{"compound": "a-InGaZnO4 model prepared by cooling at 270 K/ps", "system": "O atom (bonded to 1 In and 2 Ga; 3.98 Å from the defect) at an O vacancy holding two H (charge +2; as one H on metal and a hydroxyl; the missing O was bonded to 2 In and 2 Ga; nearest metals Ga at 1.8 Å, In at 2.0 Å, Ga at 2.4 Å, In at 2.6 Å and In at 3.7 Å)", "method": "HSE06 on r²SCAN geometries", "remark": "such values missed their lab check; a learned potential made the glass", "electric quadrupole coupling constant C_Q of the O-17 nucleus [MHz]": 5.83}